First-principles data

[DFT-r2SCAN] Li4Ti11B6O12 in P321: volumetric lattice heat capacity C_V/V at 298 K from r2SCAN harmonic phonons = 3.28 MJ/(m³·K)
[DFT-r2SCAN] Li5O(OH)3 in Ama2: volumetric lattice heat capacity C_V/V at 298 K from r2SCAN harmonic phonons = 3.27 MJ/(m³·K)
[derived from harmonic phonons (r2SCAN, with PBEsol+U's Born charges)] wolframite-type NiMoO4: volumetric lattice heat capacity C_V/V at 298 K from r2SCAN harmonic phonons = 2.91 MJ/(m³·K)
[derived from harmonic phonons (r2SCAN, with PBEsol's Born charges)] CuGaF6 in R-3: volumetric lattice heat capacity C_V/V at 298 K from r2SCAN harmonic phonons = 3.03 MJ/(m³·K)
[derived from harmonic phonons (r2SCAN, with PBEsol's Born charges)] Gd(OH)3 in P63/m: volumetric lattice heat capacity C_V/V at 298 K from r2SCAN harmonic phonons = 2.94 MJ/(m³·K)
[DFT-r2SCAN] Li8Ca3MgF16 in P4/nmm: volumetric lattice heat capacity C_V/V at 298 K from r2SCAN harmonic phonons = 3.34 MJ/(m³·K)